First-principles data

Si DB backed by three N atoms near the interface of Si3N4 with the polar faces of Al0.25Ga0.75N, 5.1 Å into the amorphous Si3N4 from interface 2, the N face, (000-1), of Al0.25Ga0.75N against Si3N4, total charge 0, reaction: among the atoms of Si-H + NH3, a step that breaks Si-H, Si-H and N-H and forms Si-H, Si-H and H-N by hybrid DFT (HSE06) (remark: one path at one site in one model; a more direct path may be much lower; not checked against measurements) => ΔE‡ (forward) 1.87 eV, E_TS − E_FS 1.87 eV
Si dangling bond back-bonded to three Si atoms near the HfSiO4/Si(001) interface, 0.5 Å into the Si from interface 2, the lower (001) face of Si against HfSiO4, total charge 0, reaction: Si-Cl + H2O → Si-OH + HCl by RPBE (remark: one path at one site in one model; more than one step, with one saddle converged; not checked against measurements) => ΔE‡ (forward) 1.29 eV